First-principles data

compound  space group  theory  net magnetization [μB per atom]
Zn$_{2}$Pu  Fd-3m  r2SCAN  0.00